First-principles data

compound	system	theory	remark	result
amorphous InGaZnO$_4$ generated with a cooling rate of 270 K/ps	Ga atom (bonded to 5 O at 1.82 to 2.15 Å), quenched, defect-free, sample ID 6	r²SCAN with semicore states	such values missed their lab check; a learned potential made the glass	quadrupole coupling C_Q of ⁷¹Ga -18.3 MHz
amorphous In-Ga-Zn-O (In:Ga:Zn = 1:3:2)	Ga atom (neighbours O at 1.86, 1.87, 1.91, 1.92 and 2.10 Å; nearest metal Ga at 2.80 Å; 2.49 Å from the defect) at interstitial H (charge +1; as a hydroxyl; nearest metals Ga at 2.5 Å, In at 2.6 Å, Zn at 2.7 Å, Ga at 2.9 Å and Ga at 3.3 Å)	LAK on r²SCAN geometries	such values missed their lab check; a learned potential made the glass	quadrupole coupling C_Q of ⁷¹Ga 5.7 MHz; field-gradient asymmetry η 0.60
gallium zinc oxide (amorphous, 1 Ga per 1 Zn)	Ga atom (bonded to 4 O; 3.11 Å from the defect) at interstitial H (charge -1; as H on metal; nearest metals Zn at 1.6 Å, Ga at 2.6 Å, Zn at 2.6 Å, Zn at 3.0 Å and Ga at 3.1 Å)	HSE06 on r²SCAN geometries	such values missed their lab check; a learned potential made the glass; usually not the lowest form at this charge; the sign means little, as η is near 1	quadrupole coupling C_Q of ⁷¹Ga 20.3 MHz
gallium zinc oxide (amorphous, 5 Ga per 1 Zn)	Ga atom (bonded to 5 O; 3.93 Å from the defect) at an O vacancy (charge +2; the missing O was bonded to 3 Ga and 1 Zn; nearest metals Ga at 1.9 Å, Zn at 2.4 Å, Ga at 2.4 Å, Ga at 2.5 Å and Ga at 3.2 Å)	LAK on r²SCAN geometries	such values missed their lab check; a learned potential made the glass	quadrupole coupling C_Q of ⁷¹Ga -27.3 MHz
amorphous In-Ga-Zn-O (In:Ga:Zn = 1:2:1)	Ga atom (bonded to 6 O at 1.92 to 2.33 Å), quenched, defect-free, sample ID 1	r²SCAN with semicore states	such values missed their lab check; a learned potential made the glass	quadrupole coupling C_Q of ⁷¹Ga 22.0 MHz
indium gallium oxide (amorphous, 1 In per 2 Ga)	Ga atom (bonded to 6 O; 3.50 Å from the defect) at an O vacancy (charge +2; the missing O was bonded to 1 In and 2 Ga; nearest metals Ga at 1.8 Å, Ga at 2.2 Å, In at 2.7 Å, Ga at 3.5 Å and Ga at 3.5 Å)	LAK on r²SCAN geometries	such values missed their lab check; a learned potential made the glass; includes a lasting rearrangement of the glass	quadrupole coupling C_Q of ⁷¹Ga -24.1 MHz
indium gallium oxide (amorphous, 3 In per 1 Ga)	Ga atom (bonded to 5 O at 1.87 to 2.12 Å), quenched, defect-free, sample ID 1	r2SCAN meta-GGA	such values missed their lab check; a learned potential made the glass	quadrupole coupling C_Q of ⁷¹Ga -14.2 MHz; field-gradient asymmetry η 0.58
amorphous In-Ga-Zn oxide (In:Ga:Zn = 1:1:2)	Ga atom (bonded to 4 O; 2.71 Å from the defect) at interstitial H (charge -1; as a hydroxyl; nearest metals Zn at 2.4 Å, Ga at 2.6 Å, Ga at 2.7 Å, Zn at 3.0 Å and Ga at 3.0 Å)	r2SCAN meta-GGA	such values missed their lab check; a learned potential made the glass; metals trap two of the electrons, and in HSE06 such forms are almost never as stable as charge +1	quadrupole coupling C_Q of ⁷¹Ga -10.6 MHz; field-gradient asymmetry η 0.82
amorphous In-Ga-Zn oxide (In:Ga:Zn = 3:2:1)	Ga atom (bonded to 4 O at 1.79 to 1.86 Å), defect-free, quenched sample 2	r2SCAN meta-GGA	such values missed their lab check; a learned potential made the glass; the sign means little, as η is near 1	quadrupole coupling C_Q of ⁷¹Ga 13.5 MHz; field-gradient asymmetry η 0.96
amorphous In-Ga-Zn oxide (In:Ga:Zn = 2:1:1)	Ga atom (bonded to 4 O; to 5 O without the defect; 3.55 Å from the defect) at an O vacancy holding two H (charge +2; as one H on metal and a hydroxyl; the missing O was bonded to 2 Ga and 1 Zn; nearest metals Ga at 1.8 Å, Ga at 1.9 Å, Zn at 2.1 Å, Ga at 2.5 Å and Ga at 3.7 Å)	r2SCAN meta-GGA	such values missed their lab check; a learned potential made the glass	quadrupole coupling C_Q of ⁷¹Ga 20.2 MHz; field-gradient asymmetry η 0.67
amorphous Ga$_2$O$_3$	Ga atom (bonded to 4 O; 3.04 Å from the defect) at an O vacancy (charge +2; the missing O was bonded to 3 Ga; nearest metals Ga at 2.3 Å, Ga at 2.4 Å, Ga at 2.7 Å, Ga at 3.0 Å and Ga at 3.3 Å)	r2SCAN meta-GGA	such values missed their lab check; a learned potential made the glass	quadrupole coupling C_Q of ⁷¹Ga 29.1 MHz; field-gradient asymmetry η 0.39
amorphous In-Ga-Zn-O (In:Ga:Zn = 1:3:6)	Ga atom (bonded to 5 O at 1.87 to 2.06 Å), quenched, defect-free, sample ID 4	r2SCAN meta-GGA	such values missed their lab check; a learned potential made the glass	quadrupole coupling C_Q of ⁷¹Ga 15.4 MHz; field-gradient asymmetry η 0.27
amorphous In-Ga-Zn oxide (In:Ga:Zn = 2:2:1)	Ga atom (bonded to 5 O at 1.90 to 2.06 Å), defect-free, quenched sample 3	r²SCAN with semicore states	such values missed their lab check; a learned potential made the glass	quadrupole coupling C_Q of ⁷¹Ga -11.4 MHz
gallium zinc oxide (amorphous, 1 Ga per 2 Zn)	Ga atom (bonded to 4 O at 1.80 to 1.91 Å), quenched, defect-free, sample ID 1	r²SCAN with semicore states	such values missed their lab check; a learned potential made the glass	quadrupole coupling C_Q of ⁷¹Ga 19.6 MHz
amorphous In-Ga-Zn-O (In:Ga:Zn = 2:1:2)	Ga atom (bonded to 4 O; to 5 O without the defect; 3.04 Å from the defect) at interstitial H (charge -1; as H on metal; nearest metals Ga at 1.7 Å, In at 1.9 Å, In at 3.0 Å, Ga at 3.0 Å and In at 3.2 Å)	LAK on r²SCAN geometries	such values missed their lab check; a learned potential made the glass; usually not the lowest form at this charge	quadrupole coupling C_Q of ⁷¹Ga 32.3 MHz
amorphous In-Ga-Zn oxide (In:Ga:Zn = 5:1:3)	Ga atom (bonded to 5 O; 3.87 Å from the defect) at an O vacancy holding two H (charge 0; as two H on metals; the missing O was bonded to 3 In and 1 Zn; nearest metals In at 1.9 Å, In at 2.5 Å, In at 2.5 Å, Zn at 2.6 Å and In at 3.6 Å)	r2SCAN meta-GGA	such values missed their lab check; a learned potential made the glass	quadrupole coupling C_Q of ⁷¹Ga -17.9 MHz; field-gradient asymmetry η 0.52
amorphous In-Ga oxide (In:Ga = 1:5)	Ga atom (bonded to 4 O; 3.45 Å from the defect) at interstitial H (charge -1; as H on metal; nearest metals Ga at 1.6 Å, In at 2.5 Å, Ga at 3.0 Å, Ga at 3.2 Å and Ga at 3.5 Å)	LAK on r²SCAN geometries	such values missed their lab check; a learned potential made the glass; usually not the lowest form at this charge	quadrupole coupling C_Q of ⁷¹Ga -12.5 MHz
amorphous Ga-Zn oxide (Ga:Zn = 2:1)	Ga atom (bonded to 4 O; 2.84 Å from the defect) at interstitial H (charge +1; as a hydroxyl; nearest metals Ga at 2.4 Å, Zn at 2.5 Å, Ga at 2.7 Å, Ga at 2.8 Å and Zn at 2.8 Å)	r2SCAN meta-GGA	such values missed their lab check; a learned potential made the glass	quadrupole coupling C_Q of ⁷¹Ga -21.7 MHz; field-gradient asymmetry η 0.56